HSE predicts that Sn on Ga's site with added H near the interface of amorphous HfO2 on amorphous InGa3Zn2O8 (2.6 Å into the amorphous InGa3Zn2O8 from interface 1) (remark: one site in one model; binding against interstitial H probably comes from the glass's unlike sites, not an attraction; includes a wider rearrangement of the stack; not checked against measurements) has an E_b (positive if bound) vs. interstitial H 4.9 Å into amorphous InGa3Zn2O8, E_F at mid-gap of amorphous InGa3Zn2O8 of 0.38 eV.